Computed values

Crystal, System, Functional, Remark, Energy of the equally strained parent crystal relative to the unstrained bulk monoclinic (P21/c) phase [meV per cation]
a free-standing (011) film of 8 cation layers cut from polar orthorhombic (Pca21) HfO2, "polar axis c, at +1.5% biaxial strain, bare", HSE06 on r2SCAN+rVV10 geometries, not checked against measurements, 87.7
Pca2_1 Hf₀.₅Zr₀.₅O₂ (101) slab in vacuum (8 cation layers), "polar axis c, Hf and Zr in alternate planes, at +3% biaxial strain, with 1 × (OH⁻ added on the positive face and H⁺ added on the negative face) per 39 Å² cell", HSE06 on r2SCAN+rVV10 geometries, not checked against measurements, 127.5
Pca2_1 ZrO₂ (011) slab in vacuum (8 cation layers), "ε_biaxial = -3%, bare slab, polar axis ∥ [001], +/− faces defined by as-cut P", one-shot HSE06 on r2SCAN+rVV10 orbitals and geometries, not checked against measurements, 129.2